compound & space group & functional & static permittivity \\
\hline
SrMg₂TeO₆ & #148 & DFT-PBEsol & 12 \\
LiAlSe₂ & #122 & r2SCAN+D3(BJ)-ATM & 7 \\